Calculated properties

When substitutional Hf on the Mg site (Hf_Mg) in rock-salt magnesium monoxide (ground-state configuration in each charge state) is calculated with HSE (remark: not checked against measurements), the isotropic elastic dipole in charge state +2 with the Fermi level at the VBM (positive for lattice expansion) is 10.2 eV.
We ran r²SCAN on an In atom (bonded to 6 O at 2.08 to 2.29 Å) in amorphous In-Ga-Zn oxide (In:Ga:Zn = 3:1:2) (defect-free, quenched sample 4) (remark: such values missed their lab check, which had only other elements; a learned potential made the glass) and found that its ¹¹⁵In NQCC (C_Q) is 191 MHz and its EFG asymmetry parameter η is 0.35.
When gaseous B(GeH3)Cl2 (name: dichloro(germyl)borane) is calculated with ωB97M-V//ωB97X-D3(BJ), the change in cation energy upon geometry optimization from the neutral structure is -0.88 eV and the anion relaxation energy (E_relaxed − E_neutral geometry) is -0.37 eV.
We ran PBE0-D3(BJ) on r2SCAN+rVV10 geometries on one H2O molecule in amorphous SiO2 of ordinary density, built by bond switching (at one cell's bottleneck, in a ring of 8 Si and 8 O atoms, centred 1.98 Å from the nearest atom of the undisturbed glass, closest contact H to O 1.60 Å) (remark: not checked against measurements; the glass is a bond-switching model) and found that its overall permeation barrier along the optimal minimum-energy path (MEP) through the glass, referenced to the isolated gas species is 0.53 eV and its bottleneck energy of the easiest diffusion path through the glass, relative to the most stable site is 1.08 eV.
We ran RPBE-D3//r2SCAN+rVV10 on ClF3 adsorbed on amorphous HfO2 with 6.7 OH per nm² (coverage 0.84 per nm², intact) (remark: not checked against measurements; one small patch, and a learned potential made the glass; at best metastable, as a reacted form is lower in r2SCAN+rVV10) and found that its adsorption energy, negative when adsorption is favourable is -1.12 eV.
When gaseous Co(NH2)⁻ (quartet, anion of: amidocobalt) is calculated with ωB97X-D3(BJ), the zero-point energy EZP is 0.620 eV.
We ran HSE06 on r2SCAN geometries on an O atom (neighbours Ga at 1.81 Å (which has 3 O), Zn at 2.01 Å (5 O), Zn at 2.03 Å (4 O), Zn at 2.42 Å (5 O); 2.6 Å from the defect) at an O vacancy (charge +1; the missing O was bonded to 2 In and 1 Ga; nearest metals Ga at 1.6 Å, In at 2.0 Å, Zn at 3.2 Å, Zn at 3.3 Å and In at 3.3 Å) in amorphous In-Ga-Zn-O (In:Ga:Zn = 5:1:6) (remark: not checked against measurements; a learned potential made the glass; this form is never the stable one in HSE06) and found that its ¹⁷O a_iso is -18.9 MHz, its ¹⁷O hyperfine principal value (smallest in magnitude) is -7.6 MHz, its oxygen-17 principal hyperfine parameter A of intermediate magnitude is -8.0 MHz and its ¹⁷O hyperfine principal value (largest in magnitude) is -41.1 MHz.
We ran LAK on r2SCAN geometries on an O atom (bonded to 3 In and 1 Zn; 3.88 Å from the defect) at an O vacancy holding one H (charge +1; as H on metal; the missing O was bonded to 2 In and 2 Zn; nearest metals Zn at 1.9 Å, In at 2.0 Å, In at 2.4 Å, Zn at 2.5 Å and Zn at 3.8 Å) in glassy InGaZnO₄ (remark: such values missed their lab check; a learned potential made the glass) and found that its ¹⁷O quadrupolar coupling constant C_Q is -1.95 MHz.
We ran RPBE on a Σ33 symmetric tilt boundary with boundary plane (225) and tilt axis [1-10] in CsCl-structured IrAl (remark: not checked against measurements) and found that its work of separation of the interface is 3.05 J/m2.
We ran CCSD(T)-corrected RPA+rSE//r2SCAN+rVV10 on aniline adsorbed on Si(100)-(2×1), with one OH and one H on each dimer, and every OH on the same side of the row (non-dissociative adsorption, θ = 0.85 nm⁻²) (remark: not checked against measurements) and found that its adsorption energy, negative when adsorption is favourable is -0.75 eV.
We ran LAK on r2SCAN geometries on an In atom (bonded to 5 O; 3.66 Å from the defect) at an O vacancy holding one H (charge -1; as H on metal; the missing O was bonded to 3 In; nearest metals In at 1.9 Å, In at 2.0 Å, In at 2.4 Å, In at 2.7 Å and Zn at 4.0 Å) in amorphous indium zinc oxide with an atomic In:Zn ratio of 5:1 (remark: such values missed their lab check, which had only other elements; a learned potential made the glass; the structure isn't a minimum in HSE06; it may ionize in a larger cell; metals trap two of the electrons, and in HSE06 such forms are almost never as stable as charge +1) and found that its ¹¹⁵In NQCC (C_Q) is -217 MHz.
We ran rev-vdW-DF2 on the dissociation of adsorbed CH₃C(O)NCH into adsorbed CH₃C(O)NC and H on Cu(111) (remark: not checked against measurements) and found that its reaction energy for separately adsorbed reactants and products is 0.05 eV.